With a mean-field microkinetic model on optB88-vdW//rev-vdW-DF2 (worse than guessing on published processes), we obtain for thermal atomic layer deposition of ruthenium on Ru(101̄5) with (ethylbenzene)(1,3-butadiene)ruthenium (EBBDRu) as the precursor and N₂H₄ as the co-reactant (doses: 10 Pa for 2 s then 100 Pa for 10 s, with 5 s purges, PhEt: ethylbenzene) (remark: this model missed its lab check; every site acts as a step edge in the model; the precursor already loosens a ligand as it lands; the model has no sink for the precursor's carbon, so any that stays limits growth; self-limited growth, with solid C favoured) a net Ru growth per cycle (400 °C) of 1.1 atoms/nm².